DFT results

Within r2SCAN meta-GGA, HfTaB2P (space group P3m1, trigonal) is found to have a formation energy from the elements of -1.00 eV per atom.